DFT results

## trigonal S2TiV in P-31m
WC results
remark: doubtful: it includes the strain energy of another functional's geometry
energy of mixing from TiS and VS in the P63/mmc structure: 12.39 meV/atom